DFT results

Mg$_6$N$_2$PSb (space group P4/mmm), -3.6% axial strain along [110] at fixed cross-section | DFT-PBEsol | mean distance to the nearest neighbour 2.251 Å | shortest distance from Sb to its first shell of neighbours 2.894 Å | longest distance from Sb to its first shell of neighbours 3.045 Å
BN, sheet, +1% biaxial strain in its plane | DFT-PBE | mean distance to the nearest neighbour 1.464 Å | height between the outermost atoms 0.000 Å | shortest distance from N to its first shell of neighbours 1.464 Å | longest distance from N to its first shell of neighbours 1.464 Å
TiSiO$_4$ (space group R-3m), at the lattice parameters of GeSiO$_4$ | DFT-PBE | mean distance to the nearest neighbour 1.658 Å | mean distance from the Ti site to its 4 nearest neighbours 1.742 Å
PdCo$_3$GeSi$_3$ (space group Pm), at the lattice parameters of Pt$_3$PdGeSi$_3$ | DFT-PBEsol | mean distance to the nearest neighbour 2.383 Å | mean distance from the Co site to its 10 nearest neighbours 2.670 Å
InSb5Al2N8 (space group I-4m2), on the lattice of InGa5Al2N8 | DFT-PBEsol | mean distance to the nearest neighbour 1.879 Å | mean distance from the Sb site to its 4 nearest neighbours 2.107 Å
NiAsSe$_3$ (space group C2/m), under biaxial strain of -3.6% in the (001) plane, other dimensions fixed | rev-vdW-DF2 | mean distance to the nearest neighbour 2.411 Å | shortest distance from As to its first shell of neighbours 2.529 Å | longest distance from As to its first shell of neighbours 2.592 Å
NbSeS, nanosheet | DFT-PBE | mean distance to the nearest neighbour 2.523 Å | height between the outermost atoms 3.488 Å | lattice constant a 5.891 Å | mean distance from the Nb site to its 6 nearest neighbours 2.549 Å
Sb$_3$GaSe$_4$Te$_2$, nanosheet, ε$_{biax}$ = +6% in plane | DFT-PBE | mean distance to the nearest neighbour 2.729 Å | height between the outermost atoms 7.170 Å | shortest distance from Ga to its first shell of neighbours 2.489 Å | longest distance from Ga to its first shell of neighbours 3.931 Å